- CdTe (F-43m), slip by 1/2[1-10] on (111), in the shuffle set, under 3% compressive strain along the plane's normal, counting the work against that constant stress: DFT-r2SCAN (remark: not checked against measurements) γ_usf with in-plane atomic positions held fixed and relaxation along the plane normal 471 mJ/m², fractional slip displacement at the energy maximum, relaxed only along the plane normal 0.5, τ_max (relaxed only along the normal) 3.54 GPa
- bare Ru(0001), bis(cyclopentadienyl)ruthenium adsorbed on a full inhibitor layer of butanal (bound by butanal → C4H7O* + ½ H2; 3.8 per nm²), less one molecule per cell,, 1.57 nm² cell, gas at 10 Pa: transition-state theory on optB88-vdW//r2SCAN+rVV10 (remark: not checked against measurements; with estimated vibrations) log10 of the equilibrium fractional coverage of the molecular (non-dissociated) precursor state at 250 °C, ignoring its reactions -3.4
- 4-atom W cluster on CH3-covered Si(111) with full coverage of one CH3 on each top-layer Si atom, energetically best mounded or standing shape: r2SCAN+rVV10 (remark: the program warned about an electronic state) minimum intra-cluster W-W bond length 2.35 Å, closest contact with a surface H atom 2.24 Å, net atomic charge summed over the cluster, Bader method 0.11 e, Hirshfeld-partitioned net spin moment on the supported cluster 0.0 Bohr magnetons, binding energy of the cluster to the surface, relative to the free cluster in the same frozen geometry (positive if bound) 1.04 eV
- Zn(ads) on Rh(111): RPBE//rev-vdW-DF2 (remark: the same calculation in rev-vdW-DF2 missed its lab check on binding energies) ΔG_ads (harmonic approximation, 200 °C, 10 Pa) -0.24 eV, ΔG_ads (harmonic approximation, 300 °C, 10 Pa) -0.04 eV, ΔG_ads (harmonic approximation, 400 °C, 10 Pa) 0.16 eV
- non-crystalline SiO2 carrying 4.1 OH per nm² of surface, Zr atom (in C8H26N4Zr; bonded to 4 N, and to 2 O of the surface) of reacted Zr(NMe2)4 (turned into C8H26N4Zr (with H2 from the slab, on O)), areal coverage of 0.69 per square nanometer: r2SCAN ΔSCF on r2SCAN+rVV10 geometries (remark: its lab check passed, but had no case like this; one small patch, and a learned potential made the glass; the surface is metastable, as it has a lower form; its calibration, in a metal, may not carry over; other products may be lower; less sure for a transition metal in a compound) Zr 3d5/2 XPS peak position on a binding-energy scale zeroed at the adsorbate-free surface's vacuum level and calibrated with one measured line 186.56 eV
- monoclinic (P21/c) ZrO2 with Cd on 6.25% of the cation sites and compensating vacancies on 3.12% of the O sites, stress-free, one quasi-random Zr30Cd2O62 cell: DFT (LDA) (remark: not checked against measurements) energy relative to the polar orthorhombic Pca2_1 phase -30.5 meV per formula unit
- cyclo[C(CCH)CCHCHCH] adsorbed on Ir(211): rev-vdW-DF2 q_ads (Bader) -0.69 e, Δφ on adsorption at 1.09 nm² per adsorbate -0.76 eV, highest-frequency harmonic mode of the adsorbate 3101 cm-1
- gas-phase reaction SiH3Et → SiH3 + Et: PBE0-D3(BJ) bond dissociation energy at 298 K (as an enthalpy) 338.1 kJ/mol, entropy of reaction at 298 K and 1 bar 175 J/(mol K)
- ceria (CeO2) (Fm-3m), interstitial Mg, with the pure elements as reservoirs: rev-vdW-DF2 with HSE06 band edges (remark: a lower state may be missing; not checked against measurements) formation energy with the Fermi level at midgap -1.36 eV, equilibrium charge state for a mid-gap Fermi level 2 e
- wurtzite GaN with B on 8.33% of the cation sites, (0001) film at -2% biaxial strain, one quasi-random Ga44B4N48 cell: r2SCAN+rVV10 (remark: not checked against measurements) kt^2 0.1 %
- β-Ga2O3 (space group C2/m) doped with 3.2×10²¹ cm⁻³ Zr (8.33% substitution on the Ga sublattice), neutral dopant in a periodic supercell, site coordinated by 6 O, undoped r2SCAN lattice parameters, without SOC: TASK on r2SCAN geometries (remark: the same calculation in HSE06 missed its lab check; dopant states pin the Fermi level, so the carrier count is an estimate) calculated energy gap change due to doping, between the band edges of host character 0.206 eV
- ferroelectric NbLiO3 (R3c), Ti_i center: DD-RSH-CAM (remark: a lower state may be missing; the guest may have taken a host atom's site; this method missed its lab check on levels) PL band width W(300 K) for hole capture by the +3 state 0.82 eV